DFT results

Within r2SCAN+DMFT at 600 K with a fixed double counting, paramagnetic, MnIrSi in Pnma is found to have a charge gap of the paramagnetic DMFT solution of 0.0 eV, a largest DMFT instantaneous local moment m<sub>inst</sub> along the spin quantisation axis of 3.49 μB and a maximum persistent local magnetic moment along one axis in the paramagnetic state (DMFT) of 3.27 μB.

Within r2SCAN+DMFT at 600 K with U = 5 eV and a fixed double counting, paramagnetic, K<sub>4</sub>Ti<sub>5</sub>(CN<sub>2</sub>)<sub>10</sub> in C2/m (u: 5.0, double counting: fixed, bands: r2scan, kelvin: 600) is found to have a charge gap of the paramagnetic DMFT solution of 0.0 eV and a maximum persistent local magnetic moment along one axis in the paramagnetic state (DMFT) of 0.51 μB.

Fe<sub>3</sub>Sn in Pm-3m (double counting: fixed, bands: pbesol, kelvin: 600) was studied in PBEsol+DMFT at 600 K with a fixed double counting, paramagnetic, where its charge gap of the paramagnetic DMFT solution equals 0.0 eV, its maximum persistent local magnetic moment along one axis in the paramagnetic state (DMFT) equals 1.96 μB and its largest DMFT instantaneous local moment m<sub>inst</sub> along the spin quantisation axis equals 2.41 μB.

MgCrC in Pbcm (double counting: fixed, bands: pbesol, kelvin: 600) was studied in PBEsol+DMFT at 600 K with a fixed double counting, paramagnetic, where its charge gap of the paramagnetic DMFT solution equals 0.0 eV, its DMFT mass enhancement equals 1.59, its electronic specific heat coefficient γ per formula unit from dynamical mean-field theory equals 7.2 mJ/(mol K²), its maximum persistent local magnetic moment along one axis in the paramagnetic state (DMFT) equals 0.54 μB and its largest DMFT instantaneous local moment m<sub>inst</sub> along the spin quantisation axis equals 1.97 μB.

YFe<sub>10</sub>Ge<sub>2</sub> in Immm (double counting: fixed, kelvin: 1200) was studied in PBEsol+DMFT at 1200 K with a fixed double counting, paramagnetic, where its charge gap of the paramagnetic DMFT solution equals 0.0 eV, its DMFT mass enhancement equals 2.60, its electronic specific heat coefficient γ per formula unit from dynamical mean-field theory equals 186.2 mJ/(mol K²), its maximum persistent local magnetic moment along one axis in the paramagnetic state (DMFT) equals 1.90 μB and its largest DMFT instantaneous local moment m<sub>inst</sub> along the spin quantisation axis equals 2.37 μB.

FeMo<sub>3</sub>S<sub>8</sub> in Pm (double counting: fixed, bands: r2scan, kelvin: 600) was studied in r2SCAN+DMFT at 600 K with a fixed double counting, paramagnetic, where its charge gap of the paramagnetic DMFT solution equals 0.0 eV, its maximum persistent local magnetic moment along one axis in the paramagnetic state (DMFT) equals 0.57 μB and its largest DMFT instantaneous local moment m<sub>inst</sub> along the spin quantisation axis equals 1.76 μB.

Within PBEsol+DMFT at 600 K with a fixed double counting, paramagnetic, Ni2Al2Si in P-3m1 (double counting: fixed, bands: pbesol, kelvin: 600) is found to have a charge gap of the paramagnetic DMFT solution of 0.0 eV, a DMFT mass enhancement of 1.10, an electronic specific heat coefficient γ per formula unit from dynamical mean-field theory of 3.1 mJ/(mol K²), a maximum persistent local magnetic moment along one axis in the paramagnetic state (DMFT) of 0.00 μB and a largest DMFT instantaneous local moment m<sub>inst</sub> along the spin quantisation axis of 0.95 μB.

In experiments on V3In (A15, Pm-3n), the band gap is 0 eV (a metal, no gap). V<sub>3</sub>In in Pm-3n (double counting: fixed, bands: pbesol, kelvin: 600) was studied in PBEsol+DMFT at 600 K with a fixed double counting, paramagnetic, where its charge gap of the paramagnetic DMFT solution equals 0.0 eV, its DMFT mass enhancement equals 1.51, its electronic specific heat coefficient γ per formula unit from dynamical mean-field theory equals 32.3 mJ/(mol K²), its maximum persistent local magnetic moment along one axis in the paramagnetic state (DMFT) equals 0.56 μB and its largest DMFT instantaneous local moment m<sub>inst</sub> along the spin quantisation axis equals 1.99 μB.